Simulation summary

Fe4Co4PtNi (Amm2) by GGA-PBEsol → density of states within about 0.2 eV of the Fermi energy 1.100 states/eV per atom, spin polarization P close to the Fermi level -38.70 %, largest local magnetic moment (spin contribution) 2.637 Bohr magnetons
LaRuSi2 (Cmcm) by SCAN → density of states within about 0.2 eV of the Fermi energy 0.666 states/eV per atom